## slab model of the tetragonal ZrO2 (110) surface (P42/nmc, free-standing, 6 cation layers), indexed on a 3.6 × 3.6 × 5.2 Å cell, with 1 × (3 O replaced by 2 N) on each face per 26 Å² cell
one-shot HSE06 on r2SCAN+rVV10 orbitals and geometries results
remark: not checked against measurements
polymorph energy of the bulk from which the slab was cut, measured from the monoclinic (P21/c) bulk: 96.6 meV per cation

## a free-standing (101) film of 4 cation layers cut from polar orthorhombic (Pca21) HfO2, polar axis c, 1×2 cell, with 1 × (O²⁻ added on the positive face and O²⁻ taken off on the negative face) per 73 Å² cell
r2SCAN+rVV10 results
remark: not checked against measurements
polymorph energy of the bulk from which the slab was cut, measured from the monoclinic (P21/c) bulk: 44.8 meV per cation